Within r²SCAN ΔSCF on r²SCAN+rVV10 geometries, a surface Ga atom (bonded to 3 O, and to N of the adsorbate; 1.9 Å below the adsorbate-free surface's top heavy atom) beside reacted ZrCp(NMe2)3 (split into C9H17N2Zr (on O and Zn) and C2H6N (on Ga)) on bare amorphous InGaZnO4 (coverage 0.86 per nm²) (remark: its lab check passed, but had no case like this; one small patch, and a learned potential made the glass; its calibration, in a metal, may not carry over; other products may be lower) is found to have a binding energy Eb of the gallium 2p3/2 level with respect to the vacuum level of the surface without adsorbates (calibrated to one measured line) of 1122.79 eV.
Within HSE06 ΔSCF on r²SCAN+rVV10 geometries, an N atom (in C5H15N2Si; bonded to 2 C and Si; accepting an H bond from O) of the adsorbed product of the step O-H* + SiMe2(NMe2)2 → O-SiMe(NMe2)2* + CH4 on α-cristobalite SiO2(101) with 4.9 single silanols per nm² (coverage 0.61 per nm²) (remark: not checked against measurements; the product may have lower forms) is found to have a N 1s XPS chemical shift vs. N bonded to 2 C and one Si in gas-phase BDMADMS of 0.80 eV.